Compound  Space group  System  Method  Magnetic moment per atom [Bohr magnetons per atom]  observed
tetragonal Sr₂IrO₄ (distrontium iridium tetroxide)  P4/mmm  (100) in-plane biaxial strain of -2%  DFT-PBEsol  0.00  unstrained Sr2IrO4 (I41/acd): saturation moment per atom 0.0071 μB (polycrystal, 5 K, weak ferromagnet, moment at 70 kOe, vibrating sample magnetometer)
ZrFePd2  I4/mmm  -  DFT-r2SCAN  0.66  -